Nb2TiAlC2 [P6_3mc] by HSE06 (remark: doubtful: it includes the strain energy of another functional's geometry) -> E_form -0.79 eV per atom
Pb2ZnSeTe2 [I-4m2] by PBEsol -> E_form -0.21 eV per atom
YNiAs [P-6m2] by LDA -> E_form -1.15 eV per atom
In2MnMgF6 [Fm-3m] by rev-vdW-DF2 (remark: doubtful: it includes the strain energy of another functional's geometry) -> E_form -2.52 eV per atom
Ru3Pd3Ge2Si [Amm2] by MACE-MPA-0 (machine-learned potential) (remark: doubtful: it relaxed to a cell whose proportions differ from the given one's by over 8%) -> E_form -0.30 eV per atom
ordered BeZn1.5Cd0.5Se1.5S0.5Te [P1] by HSE06 -> E_form -0.74 eV per atom
ordered Mg0.5Cd0.5Cu2O3 [Pmm2] by rMS-RPBEl -> E_form -0.81 eV per atom
InGa2NAs2 [Imm2] by r²SCAN+D3(BJ) (remark: doubtful: it includes the strain energy of another functional's geometry) -> E_form -0.22 eV per atom
ordered Sn0.125Ge0.125Si0.75 [Cm] by LDA -> E_form 0.07 eV per atom
NbRu2Pt [P4/mmm] by WC -> E_form -0.41 eV per atom
Rb2NaLi3H6 [C2] by WC (remark: doubtful: it includes the strain energy of another functional's geometry) -> E_form -0.28 eV per atom
CaHfF6 [Fm-3m] by SCAN+rVV10 -> E_form -4.18 eV per atom
CdSnPAs [I212121] by r2SCAN -> E_form -0.19 eV per atom
Zr2VN3 [Amm2] by r2SCAN -> E_form -1.35 eV per atom
Li3Sb [Fm-3m] by rMS-RPBEl -> E_form -0.63 eV per atom
ordered RbGaSi0.5Ge0.5 [P-6m2] by MACE-MPA-0 (machine-learned potential) -> E_form -0.13 eV per atom
CuIn [C2/m] by r2SCAN -> E_form 0.03 eV per atom
NbWS3Te [P3m1] by r²SCAN+D3(BJ) -> E_form -0.89 eV per atom
YSc3InN5 [Imm2] by PET-OMAD-S (machine-learned potential) -> E_form -1.56 eV per atom
In2AlGaS4 [I-42m] by r2SCAN -> E_form -0.88 eV per atom
Ag2CrInO4 [C2/m] by N12 (remark: not the ground state; doubtful: it includes the strain energy of another functional's geometry) -> E_form -1.10 eV per atom
NaRhTe2 [R-3m] by LAK -> E_form -0.64 eV per atom
CdIr2Ge2 [I4/mmm] by PBEsol -> E_form -0.09 eV per atom
ordered K0.5Rb0.5IBr0.5Cl0.5 [P1] by HSE06 -> E_form -1.37 eV per atom